DFT results

crystal	system	method	remark	result
InGaZnO4 (amorphous, quench rate = 270 K/ps)	O atom (bonded to 1 In, 1 Ga and 1 Zn; 2.83 Å from the defect) at an O vacancy (charge 0; the missing O was bonded to 2 In and 1 Ga; nearest metals Ga at 1.6 Å, In at 1.7 Å, In at 2.5 Å, In at 3.5 Å and In at 3.5 Å)	LAK on r²SCAN geometries	such values missed their lab check; a learned potential made the glass	C_Q (e²qQ/h) of ¹⁷O 4.93 MHz
amorphous multicomponent oxide with In, Ga and Zn cations in a mole ratio of 5:1:3	O atom (of a hydroxyl; neighbours Zn at 2.07 Å (which has 4 O), In at 2.19 Å (6 O), In at 2.29 Å (6 O); H at 0.987 Å; 0.99 Å from the defect) at interstitial H (charge -1; as a hydroxyl; nearest metals Zn at 2.4 Å, Zn at 2.4 Å, In at 2.7 Å, In at 2.7 Å and Ga at 2.7 Å)	LAK on r²SCAN geometries	such values missed their lab check; a learned potential made the glass; it may ionize in a larger cell; metals trap two of the electrons, and in HSE06 such forms are almost never as stable as charge +1	C_Q (e²qQ/h) of ¹⁷O -5.03 MHz; asymmetry parameter of the nuclear quadrupole interaction 0.49
amorphous indium zinc oxide with an atomic In:Zn ratio of 2:1	O atom (of a hydroxyl; neighbours In at 2.22 Å (which has 6 O), In at 2.24 Å (6 O), In at 2.65 Å (6 O); H at 0.974 Å; 0.97 Å from the defect) at interstitial H (charge -1; as a hydroxyl; nearest metals Zn at 2.6 Å, In at 2.7 Å, In at 2.8 Å, Zn at 2.9 Å and In at 3.1 Å)	r2SCAN meta-GGA	such values missed their lab check; a learned potential made the glass; it may ionize in a larger cell; metals trap two of the electrons, and in HSE06 such forms are almost never as stable as charge +1	C_Q (e²qQ/h) of ¹⁷O -5.71 MHz; asymmetry parameter of the nuclear quadrupole interaction 0.07
amorphous multicomponent oxide with In, Ga and Zn cations in a mole ratio of 1:1:4	O atom (bonded to 1 In and 3 Zn at 2.02 to 2.11 Å), defect-free, melt-quenched sample 1	r2SCAN meta-GGA	such values missed their lab check; a learned potential made the glass	C_Q (e²qQ/h) of ¹⁷O -3.43 MHz; asymmetry parameter of the nuclear quadrupole interaction 0.72
amorphous multicomponent oxide with In, Ga and Zn cations in a mole ratio of 1:3:2	O atom (bonded to 1 Ga and 3 Zn; to 1 Ga and 2 Zn without the defect; 3.96 Å from the defect) at an O vacancy holding two H (charge +2; as one H on metal and a hydroxyl; the missing O was bonded to 1 Ga and 3 Zn; nearest metals Ga at 1.7 Å, Zn at 2.1 Å, Zn at 2.2 Å, Zn at 2.7 Å and Ga at 3.0 Å)	HSE06 on r²SCAN geometries	such values missed their lab check; a learned potential made the glass; includes a lasting rearrangement of the glass; the sign means little, as η is near 1	C_Q (e²qQ/h) of ¹⁷O -2.87 MHz
Ga2O3 in the amorphous phase	O atom (neighbours Ga at 1.87 Å (which has 5 O), Ga at 1.89 Å (5 O), Ga at 1.89 Å (4 O); 2.71 Å from the defect) at an O vacancy (charge +2; the missing O was bonded to 3 Ga; nearest metals Ga at 1.9 Å, Ga at 2.1 Å, Ga at 2.3 Å, Ga at 3.0 Å and Ga at 3.1 Å)	HSE06 on r²SCAN geometries	such values missed their lab check; a learned potential made the glass; includes a lasting rearrangement of the glass	C_Q (e²qQ/h) of ¹⁷O 5.57 MHz; asymmetry parameter of the nuclear quadrupole interaction 0.59
amorphous multicomponent oxide with In, Ga and Zn cations in a mole ratio of 2:3:1	O atom (bonded to 2 In and 2 Ga; 3.50 Å from the defect) at an O vacancy holding one H (charge +1; as H on metal; the missing O was bonded to 1 In and 2 Ga; nearest metals Ga at 1.8 Å, In at 2.2 Å, Ga at 2.9 Å, Ga at 3.4 Å and Ga at 3.6 Å)	r2SCAN meta-GGA	such values missed their lab check; a learned potential made the glass; includes a lasting rearrangement of the glass; the sign means little, as η is near 1	C_Q (e²qQ/h) of ¹⁷O -2.68 MHz; asymmetry parameter of the nuclear quadrupole interaction 0.95
amorphous multicomponent oxide with In, Ga and Zn cations in a mole ratio of 1:2:1	O atom (bonded to 2 Ga and 1 Zn; 2.72 Å from the defect) at an O vacancy holding one H (charge +1; as H on metal; the missing O was bonded to 1 In, 1 Ga and 1 Zn; nearest metals Ga at 1.8 Å, In at 2.1 Å, Zn at 2.5 Å, Ga at 2.8 Å and Zn at 3.4 Å)	r2SCAN meta-GGA	such values missed their lab check; a learned potential made the glass; the sign means little, as η is near 1	C_Q (e²qQ/h) of ¹⁷O -2.79 MHz; asymmetry parameter of the nuclear quadrupole interaction 0.93
amorphous multicomponent oxide with In, Ga and Zn cations in a mole ratio of 2:2:1	O atom (bonded to 2 In, 1 Ga and 1 Zn at 1.86 to 2.33 Å), defect-free, melt-quenched sample 2	HSE06 on r²SCAN geometries	such values missed their lab check; a learned potential made the glass	C_Q (e²qQ/h) of ¹⁷O -2.77 MHz
amorphous multicomponent oxide with In, Ga and Zn cations in a mole ratio of 10:1:1	O atom (bonded to 4 In; 3.39 Å from the defect) at interstitial H (charge -1; as a hydroxyl; nearest metals In at 2.6 Å, In at 2.7 Å, In at 2.7 Å, In at 2.8 Å and In at 2.9 Å)	r2SCAN meta-GGA	such values missed their lab check; a learned potential made the glass; it may ionize in a larger cell; metals trap two of the electrons, and in HSE06 such forms are almost never as stable as charge +1	C_Q (e²qQ/h) of ¹⁷O 2.98 MHz; asymmetry parameter of the nuclear quadrupole interaction 0.52
amorphous In-Ga-Zn oxide (In:Ga:Zn = 2:1:1)	O atom (bonded to 2 In and 1 Ga at 1.80 to 2.16 Å), defect-free, quenched sample 5	LAK on r²SCAN geometries	such values missed their lab check; a learned potential made the glass	C_Q (e²qQ/h) of ¹⁷O -3.38 MHz
amorphous In-Ga-Zn oxide (In:Ga:Zn = 4:1:1)	O atom (bonded to 1 In, 1 Ga and 2 Zn; 2.82 Å from the defect) at an O vacancy holding one H (charge -1; as H on metal; the missing O was bonded to 2 In, 1 Ga and 1 Zn; nearest metals Zn at 1.8 Å, In at 1.8 Å, Zn at 2.5 Å, In at 2.7 Å and In at 3.5 Å)	LAK on r²SCAN geometries	such values missed their lab check; a learned potential made the glass; it may ionize in a larger cell; metals trap two of the electrons, and in HSE06 such forms are almost never as stable as charge +1	C_Q (e²qQ/h) of ¹⁷O 3.38 MHz